First-principles data

TlGeI2Cl (space group Cmc2_1) | DFT-HSE06 | calculated band gap 2.62 eV
LiAlS4 (space group P21/c) | DFT (LDA) | depth of absorption at 30.4 nm by TDDFT 289.6 nm | depth of absorption at 58.4 nm by TDDFT 16.6 nm | reflectance at 30.4 nm by TDDFT 0.30 % | reflectance at 58.4 nm by TDDFT 14.8 % | depth of absorption at 30.4 nm over that at 58.4 nm 17.4
strontium tin telluride (SrSn4Te5) (space group I4/m) | r2SCAN+rVV10 | volume 33.0 Å³/atom
rock-salt CsCl (space group Fm-3m) | r2SCAN+rVV10 | shear modulus 6 GPa | Young's modulus 17 GPa; vs measured: CsCl (CsCl structure, Pm-3m): Young's modulus 25.17 GPa (polycrystal, 298 K, Voigt-Reuss-Hill average of single-crystal constants, from single-crystal elastic constants); CsCl (Pm-3m): shear modulus 10.1 GPa (298 K, Hill average of single-crystal elastic constants, ultrasonic)
strontium mercury silicide (Sr6Hg4Si) (space group P4/mmm) | linear response in r2SCAN | electron-phonon coupling λ in r2SCAN 0.36
Dy4Ge3S12 (space group R3c) | DFT-r2SCAN | formation energy -1.44 eV/atom
ordered LiMg0.5Hg0.5 (space group F-43m) | r2SCAN, for the best-conducting or the mean polarisation | energy of the lowest plasmon for the best-conducting or the mean polarisation 2.42 eV
ordered In0.5Al0.5Sb (space group P-4m2) | DFT-r2SCAN | electronic permittivity by r2SCAN 12.00
CsCl-type YTl (space group Pm-3m) | anisotropic Eliashberg theory in PBEsol | superconducting temperature by anisotropic Eliashberg theory 0.2 K
thallium magnesium fluoride (Tl2MgF4) (space group I4/mmm) | DFT-r2SCAN | electronic permittivity 3.32 | lowest optical vibration 38 cm⁻¹ | highest vibration at Γ, with the longitudinal shift 511 cm⁻¹
TlHS (space group P2_1) | HSE06+D3 | net magnetic moment 0.00 μB/atom
defect chalcopyrite CdAl2Se4 (space group I-4) | DFT-r2SCAN | calculated Kane energy of the transition across the least direct gap 9.87 eV
barium tin sulfide (BaSnS2) (space group P2_1/c) | r2SCAN+rVV10 | calculated least direct gap 1.55 eV; vs measured: band gap 2.4 eV (monoclinic)
TaO2I (space group Cmcm) | r2SCAN+D4 (remark: or more) | electron mass in the heaviest direction 50 mₑ
NbS2BrCl (space group P-1) | a symmetry test for polarity (on r2SCAN+rVV10's structure) | ideal switching field 0.0 MV/cm
lead hafnium oxide (Pb2HfO4) (space group Fmm2) | r2SCAN with spin-orbit coupling | spin splitting at the valence edge in r2SCAN 11 meV | Rashba coefficient of the valence edge in r2SCAN 0.28 eV Å | share of the valence edge's spins on one axis in r2SCAN 74 % | spin splitting at the conduction edge in r2SCAN 108 meV | valley splitting of the valence edge in r2SCAN 0.000 meV